Compound & Theory & Remark & Log10 of the forward rate constant in s⁻¹ (200 °C) & Log10 of the forward rate constant in s⁻¹ (300 °C) & Log10 of the forward rate constant in s⁻¹ (400 °C) \\
\hline
the reaction Mo(NH2)(OH)* → MoO(NH2)* + H* on Mo/N-terminated β-Mo2N(001) & harmonic transition-state theory on rev-vdW-DF2 & this method missed its lab check on barriers; the program warned about an electronic state & 6.6 & 7.8 & 8.6 \\